First-principles data

- Cd2SnSiAs4 [I-4]: HSE06 (remark: doubtful: it includes the strain energy of another functional's geometry) mixing energy relative to CdSiAs2 and CdSnAs2 in the I-42d structure 3.054 meV atom⁻¹